DFT results

## BaZnMnTe3 (Cmcm)
r2SCAN+rVV10 results
5s orbital population per Te atom (occupied states): 1.9
normalized first moment of the occupied Te 5s projected density of states about the VBM: -10.88 eV
5p orbital population per Te atom (occupied states): 5.1
normalized first moment of the occupied Te 5p projected density of states about the VBM: -2.33 eV

## Cs3Re2OCl10 (I4/mmm)
r2SCAN+rVV10 shifted to the HSE06 gap results
n⊥c (λ = 589 nm): 1.92
refractive index at 589 nm for light polarized along c: 2.48

## Ca8PdAg2 (Cm)
r²SCAN results
EFG tensor eigenvalue Vzz for Pd: -1.50 ×10²¹ V/m²
EFG asymmetry (Pd): 0.00
Pd NQCC (absolute value): 24.0 MHz
highest nuclear quadrupole resonance frequency of palladium: 7.19 MHz
EFG tensor eigenvalue Vzz for Ag: -6.34 ×10²¹ V/m²
EFG asymmetry (Ag): 0.72

## VNiRuGa (F-43m)
r²SCAN results
V-3d N(EF) per eV per V atom: 0.33
Ni-3d N(EF) per eV per Ni atom: 0.067
Ru-4d N(EF) per eV per Ru atom: 0.15
Ga-4s N(EF) per eV per Ga atom: 0.001
Ga-4p N(EF) per eV per Ga atom: 0.067

## LaSnBi (Cmcm)
r2SCAN+rVV10 results
reflectance (λ = 450 nm): 48 %
reflectance (λ = 550 nm): 47 %
reflectance (λ = 633 nm): 51 %
reflectance (λ = 650 nm): 52 %

## KSc3Cr2O8(OH)6 (R-3m)
r²SCAN results
EFG tensor eigenvalue Vzz for K: -1.23 ×10²¹ V/m²
EFG asymmetry (K): 0.00
K NQCC (absolute value): 1.80 MHz
highest nuclear quadrupole resonance frequency of potassium: 0.900 MHz
EFG tensor eigenvalue Vzz for Sc: 3.40 ×10²¹ V/m²
EFG asymmetry (Sc): 0.24

## Tb6Ni2Sn (Immm)
r²SCAN results
reflectance (λ = 450 nm): 51 %
reflectance (λ = 550 nm): 50 %
reflectance (λ = 633 nm): 54 %
reflectance (λ = 650 nm): 55 %

## α-FeSO3·3H2O
r2SCAN+U+rVV10 results
elastic shear modulus: 18.8 GPa
Young's modulus: 48.6 GPa
ν: 0.29
ρ: 2.52 g/cc
bulk modulus under hydrostatic loading: 38.9 GPa
universal elastic anisotropy index: 0.59
experimental value: density = 2.55 g/cm³

## Mg3IrGa (Pmmn)
r²SCAN results
density of states at the Fermi energy: 0.45 per eV per atom

## WOTe7Cl5 (Pcca)
r2SCAN+rVV10 results
Bader partial charge averaged over W sites: 2.50 e
Bader partial charge averaged over O sites: -1.02 e
Bader partial charge averaged over Te sites: 0.21 e
Bader partial charge averaged over Cl sites: -0.59 e

## MgFeRuP2 (I-4m2)
r²SCAN results
ρλ product along the least favorable axis: 24.6 ×10⁻¹⁶ Ω m²

## CsRb2Sn2F7 (C2/m)
r²SCAN results
CBM effective mass: 0.76 m0

## CoRh3 (Pm-3m)
r²SCAN results
Co magnetic moment: 2.30 Bohr magnetons
Rh magnetic moment: 0.54 Bohr magnetons

## YIr2P (I41/amd)
r²SCAN results
single-crystal elastic constant C11: 269 GPa
single-crystal elastic constant C12: 168 GPa
single-crystal elastic constant C13: 141 GPa
single-crystal elastic constant C33: 360 GPa
single-crystal elastic constant C44: 69.4 GPa
single-crystal elastic constant C66: 124 GPa

## V3MnIr4 (Cmmm)
r²SCAN results
DOS at EF with SOC: 0.65 per eV per atom
E_coh with spin-orbit coupling: 5.88 eV per atom

## Sn5S2Br6 (C2/m)
r2SCAN+rVV10 shifted to the HSE06 gap results
static refractive index n(0): 2.61
electronic part of the relative permittivity (εel): 6.80
refractive index at a wavelength of 589 nm: 2.88
long-wavelength birefringence: 0.114
birefringence (λ = 589 nm): 0.162
threshold energy for direct absorption of 1 per micrometer: 2.50 eV

## CsBiCl14 (P1)
r2SCAN+rVV10 results
formation energy from the elements: -0.69 eV per atom

## RbK2AcI6 (R3)
r2SCAN+rVV10 results
calculated lowest direct bandgap including spin-orbit interaction: 4.36 eV

## VPd6Al (P4/mmm)
r²SCAN results
formation energy from the elements: -0.47 eV per atom

## EuRh3B2 (P6/mmm)
r²SCAN results
log-log slope of magnetic moment versus volume: 0.04
bulk modulus under hydrostatic loading: 206 GPa

## Mo2MnFe3 (P6_3/mmc)
r²SCAN results
ρλ product along the least favorable axis: 24.3 ×10⁻¹⁶ Ω m²
spin polarization of the current: 29 %

## ordered BaPd3Ga0.5Al0.5 (R-3m)
r²SCAN results
5p orbital population per Ba atom (occupied states): 6.0
normalized first moment of the occupied Ba 5p projected density of states about EF: -13.70 eV
4d orbital population per Pd atom (occupied states): 9.5
normalized first moment of the occupied Pd 4d projected density of states about EF: -2.74 eV
4s orbital population per Ga atom (occupied states): 1.3
normalized first moment of the occupied Ga 4s projected density of states about EF: -6.62 eV

## Fr5CuO2Se (P4/mmm)
r2SCAN+rVV10 results
EFG tensor eigenvalue Vzz for Cu: -10.8 ×10²¹ V/m²
EFG asymmetry (Cu): 0.00
Cu NQCC (absolute value): 57.6 MHz
highest nuclear quadrupole resonance frequency of copper: 28.8 MHz
EFG tensor eigenvalue Vzz for O: 5.69 ×10²¹ V/m²
EFG asymmetry (O): 0.00

## AgNi3O2F6 (P-3m1)
r2SCAN+U results
2p orbital population per F atom (occupied states): 5.7
normalized first moment of the occupied F 2p projected density of states about EF: -4.30 eV